One N2 molecule in vitreous Sc2O3 (at one cell's bottleneck, in a ring of 4 Sc and 4 O atoms, centred 1.6 Å from the nearest atom of the undisturbed glass, closest contact N to O 2.10 Å) was studied in r2SCAN+rVV10 (remark: not checked against measurements; a learned potential made the glass; bonds of the glass change; for the intact gas, which may also react with the glass; a lower path may be missing), where its energy barrier for permeation from the gas phase to the highest saddle point on the most favourable path through the glass equals 5.45 eV, its ETS − E_min for diffusion (TS: highest point of the easiest path through the glass, min: lowest-energy site) equals 3.33 eV and its ZPE-corrected minus uncorrected permeation barrier equals 0.08 eV.

Within r2SCAN+rVV10, one N2 molecule in vitreous GeSe2 (at one cell's bottleneck, centred 2.4 Å from the nearest atom of the undisturbed glass, closest contact N to Se 2.90 Å) (remark: not checked against measurements; a learned potential made the glass; the top is approximate, as no saddle converged) is found to have an energy barrier for permeation from the gas phase to the highest saddle point on the most favourable path through the glass of 0.89 eV and a ZPE-corrected minus uncorrected permeation barrier of 0.04 eV.

One NO molecule in methyl-terminated OSG (SiCOH) with Me/Si = 1.0 (Si22C22O33H66 cell) was studied in r2SCAN on r2SCAN+rVV10 geometries (remark: not checked against measurements; the glass is a bond-switching model; the search can miss sites where the gas takes an electron or reacts; in some cells the gas only turns or shifts at the saddle, or the barrier is only a lower bound for its path, or a lower path may be missing, or what the saddle joins is unconfirmed, or the top is approximate, as no saddle converged, or one of the path's saddles is unconfirmed, so the barrier may be too low), where its 5-cell median of the bottleneck energy on the easiest permeation path through the glass, relative to the permeant in vacuum equals 0.29 eV and its migration barrier from the lowest-energy site to the highest saddle point on the most favorable path through the glass, median across 5 simulation cells equals 0.37 eV.

Within rev-vdW-DF2 on r2SCAN+rVV10 geometries, one CH4 molecule in vitreous GeS2 (at one cell's bottleneck, centred 2.38 Å from the nearest atom of the undisturbed glass, closest contact H to S 2.37 Å) (remark: not checked against measurements; a learned potential made the glass; the top is approximate, as no saddle converged) is found to have an energy barrier for permeation from the gas phase to the highest saddle point on the most favourable path through the glass of 0.85 eV and an ETS − E_min for diffusion (TS: highest point of the easiest path through the glass, min: lowest-energy site) of 1.04 eV.